DFT results

According to r2SCAN+rVV10, rhombohedral In$_{2}$HfI$_{6}$ (space group R-3) has a rigidity modulus of 5 GPa and a Young's modulus of 13 GPa.
According to DFT-r2SCAN, monoclinic InAl$_{2}$P$_{3}$ (space group Cc) has a high-frequency dielectric constant ε$_{∞}$ (r2SCAN) of 8.01.
According to DFT-r2SCAN, cubic UNiOs$_{2}$ (space group Fm-3m) has a density ρ of 17.72 g/cm³, a signed distance to the hull of all other phases (positive above) of 506 meV/atom, a cohesive energy of 6.29 eV atom⁻¹ and a DOS at E$_{F}$ of 1.46 per eV per atom.
At the DFT-r2SCAN level, orthorhombic Ho$_{2}$Ni$_{2}$Al (space group Immm) shows a formation energy per atom of -0.6 eV atom⁻¹.
According to DFT-r2SCAN, the (101) surface of Be15InSn16P32 (space group P-4) has a surface formation energy of 0.9 J/m2.
At the DFT-r2SCAN level, the (100) facet of orthorhombic Lu$_{2}$Mo$_{3}$O$_{12}$ (remark: on (100), next to Mo and O) shows a DFT-r2SCAN reaction barrier for H$_{2}$ dissociation from the adsorbed molecular precursor of 1.89 eV, a DFT-r2SCAN reaction barrier for H$_{2}$ dissociation starting from the free molecule and clean surface of 1.717 eV, a r²SCAN co-adsorption energy of adjacent H$_{2}$ fragments of 1.01 eV and a r2SCAN TS energy for H$_{2}$ dissociation relative to the gas-phase molecule and clean surface of 1.72 eV.
At the DFT-r2SCAN level, orthorhombic YNiGa$_{4}$ (space group Cmcm) shows a magnetic moment per atom of 0.0 μB/atom.
At the DFT-r2SCAN level, tetragonal PdCu$_{2}$Zn$_{5}$ (space group I4/mmm) shows an average vacancy-set energy of 0.07 eV.